DFT results

r2SCAN run on YNiSiC in P4/nmm finished: Y 4d projected DOS at the Fermi level (states/eV per Y atom) = 0.27, Ni 3d projected DOS at the Fermi level (states/eV per Ni atom) = 0.52, Si 3p projected DOS at the Fermi level (states/eV per Si atom) = 0.28, C 2p projected DOS at the Fermi level (states/eV per C atom) = 0.20
r2SCAN+rVV10 run on Ac3OsBr3 in P21/m finished: Ac 6d projected DOS at the Fermi level (states/eV per Ac atom) = 0.084, Ac 5f projected DOS at the Fermi level (states/eV per Ac atom) = 0.009, Os 5d projected DOS at the Fermi level (states/eV per Os atom) = 0.016, Br 4p projected DOS at the Fermi level (states/eV per Br atom) = 0.005
r2SCAN run on SrMgRh2Ga2 in P-3m1 finished: Sr 4d projected DOS at the Fermi level (states/eV per Sr atom) = 0.32, Rh 4d projected DOS at the Fermi level (states/eV per Rh atom) = 0.29, Ga 4s projected DOS at the Fermi level (states/eV per Ga atom) = 0.048, Ga 4p projected DOS at the Fermi level (states/eV per Ga atom) = 0.44
r2SCAN run on NbV2W in P4/mmm finished: Nb 4d projected DOS at the Fermi level (states/eV per Nb atom) = 0.85, V 3d projected DOS at the Fermi level (states/eV per V atom) = 1.21, W 5d projected DOS at the Fermi level (states/eV per W atom) = 0.70
r2SCAN run on HfTaSi in I4/mmm finished: Hf 5d projected DOS at the Fermi level (states/eV per Hf atom) = 0.45, Ta 5d projected DOS at the Fermi level (states/eV per Ta atom) = 0.52, Si 3p projected DOS at the Fermi level (states/eV per Si atom) = 0.11
r2SCAN+rVV10 run on PbAc3Te2 in Immm finished: Pb 6s projected DOS at the Fermi level (states/eV per Pb atom) = 0.002, Pb 6p projected DOS at the Fermi level (states/eV per Pb atom) = 0.14, Ac 6d projected DOS at the Fermi level (states/eV per Ac atom) = 0.50, Ac 5f projected DOS at the Fermi level (states/eV per Ac atom) = 0.070, Te 5s projected DOS at the Fermi level (states/eV per Te atom) = 0.003, Te 5p projected DOS at the Fermi level (states/eV per Te atom) = 0.047
r2SCAN run on Sr2Rh12Si7 in P-6 finished: Sr 4d projected DOS at the Fermi level (states/eV per Sr atom) = 0.22, Rh 4d projected DOS at the Fermi level (states/eV per Rh atom) = 0.57, Si 3p projected DOS at the Fermi level (states/eV per Si atom) = 0.25
r2SCAN run on Ti12ZnAl3 in P4/mmm finished: Ti 3d projected DOS at the Fermi level (states/eV per Ti atom) = 1.04, Zn 3d projected DOS at the Fermi level (states/eV per Zn atom) = 0.014, Al 3p projected DOS at the Fermi level (states/eV per Al atom) = 0.15
r2SCAN run on Pd2Cu2AgAu2 in C2/m finished: Pd 4d projected DOS at the Fermi level (states/eV per Pd atom) = 0.28, Cu 3d projected DOS at the Fermi level (states/eV per Cu atom) = 0.096, Ag 4d projected DOS at the Fermi level (states/eV per Ag atom) = 0.051, Au 5d projected DOS at the Fermi level (states/eV per Au atom) = 0.076
r2SCAN run on LiCu2P2 in I4/mmm finished: Cu 3d projected DOS at the Fermi level (states/eV per Cu atom) = 0.11, P 3p projected DOS at the Fermi level (states/eV per P atom) = 0.28
r2SCAN run on LaCu3Au2 in P6/mmm finished: La 5d projected DOS at the Fermi level (states/eV per La atom) = 0.96, La 4f projected DOS at the Fermi level (states/eV per La atom) = 0.099, Cu 3d projected DOS at the Fermi level (states/eV per Cu atom) = 0.15, Au 5d projected DOS at the Fermi level (states/eV per Au atom) = 0.081
r2SCAN run on Y8IrAu2 in C2/m finished: Y 4d projected DOS at the Fermi level (states/eV per Y atom) = 0.57, Ir 5d projected DOS at the Fermi level (states/eV per Ir atom) = 0.13, Au 5d projected DOS at the Fermi level (states/eV per Au atom) = 0.053
r2SCAN run on Sc4NbRu5 in P4/mmm finished: Sc 3d projected DOS at the Fermi level (states/eV per Sc atom) = 0.37, Nb 4d projected DOS at the Fermi level (states/eV per Nb atom) = 0.32, Ru 4d projected DOS at the Fermi level (states/eV per Ru atom) = 0.38
r2SCAN run on BaAgAu2 in R-3m finished: Ba 5d projected DOS at the Fermi level (states/eV per Ba atom) = 0.33, Ag 4d projected DOS at the Fermi level (states/eV per Ag atom) = 0.025, Au 5d projected DOS at the Fermi level (states/eV per Au atom) = 0.040
r2SCAN run on Au4Al2Sn in R-3m finished: Au 5d projected DOS at the Fermi level (states/eV per Au atom) = 0.072, Al 3p projected DOS at the Fermi level (states/eV per Al atom) = 0.23, Sn 5s projected DOS at the Fermi level (states/eV per Sn atom) = 0.077, Sn 5p projected DOS at the Fermi level (states/eV per Sn atom) = 0.41
r2SCAN run on Sr2MgReO6 in I4/m finished: Sr 4d projected DOS at the Fermi level (states/eV per Sr atom) = 0.080, Re 5d projected DOS at the Fermi level (states/eV per Re atom) = 2.01, O 2p projected DOS at the Fermi level (states/eV per O atom) = 0.21
r2SCAN+rVV10 run on AgTi3Te6 in R-3 finished: Ag 4d projected DOS at the Fermi level (states/eV per Ag atom) = 0.042, Ti 3d projected DOS at the Fermi level (states/eV per Ti atom) = 1.23, Te 5s projected DOS at the Fermi level (states/eV per Te atom) = 0.011, Te 5p projected DOS at the Fermi level (states/eV per Te atom) = 0.13
r2SCAN run on La2Pd12Sb7 in P-3 finished: La 5d projected DOS at the Fermi level (states/eV per La atom) = 0.53, La 4f projected DOS at the Fermi level (states/eV per La atom) = 0.073, Pd 4d projected DOS at the Fermi level (states/eV per Pd atom) = 0.21, Sb 5s projected DOS at the Fermi level (states/eV per Sb atom) = 0.029, Sb 5p projected DOS at the Fermi level (states/eV per Sb atom) = 0.36
r2SCAN run on Ca3Rh in Pnma finished: Ca 3d projected DOS at the Fermi level (states/eV per Ca atom) = 0.36, Rh 4d projected DOS at the Fermi level (states/eV per Rh atom) = 0.26
r2SCAN run on Y2MgPd4Ga3 in P-4m2 finished: Y 4d projected DOS at the Fermi level (states/eV per Y atom) = 0.86, Pd 4d projected DOS at the Fermi level (states/eV per Pd atom) = 0.22, Ga 4s projected DOS at the Fermi level (states/eV per Ga atom) = 0.049, Ga 4p projected DOS at the Fermi level (states/eV per Ga atom) = 0.56
r2SCAN run on Hf6MnGa2 in P-62m finished: Hf 5d projected DOS at the Fermi level (states/eV per Hf atom) = 0.83, Mn 3d projected DOS at the Fermi level (states/eV per Mn atom) = 0.69, Ga 4s projected DOS at the Fermi level (states/eV per Ga atom) = 0.019, Ga 4p projected DOS at the Fermi level (states/eV per Ga atom) = 0.26
r2SCAN+rVV10 run on Sr2RhP in R3m finished: Sr 4d projected DOS at the Fermi level (states/eV per Sr atom) = 0.49, Rh 4d projected DOS at the Fermi level (states/eV per Rh atom) = 0.94, P 3p projected DOS at the Fermi level (states/eV per P atom) = 0.69
r2SCAN run on CaPd5In7 in Imm2 finished: Ca 3d projected DOS at the Fermi level (states/eV per Ca atom) = 0.36, Pd 4d projected DOS at the Fermi level (states/eV per Pd atom) = 0.27, In 5s projected DOS at the Fermi level (states/eV per In atom) = 0.070, In 5p projected DOS at the Fermi level (states/eV per In atom) = 0.39
r2SCAN run on ε1-Cu3Ge in Pmmn finished: Cu 3d projected DOS at the Fermi level (states/eV per Cu atom) = 0.10, Ge 4s projected DOS at the Fermi level (states/eV per Ge atom) = 0.058, Ge 4p projected DOS at the Fermi level (states/eV per Ge atom) = 0.45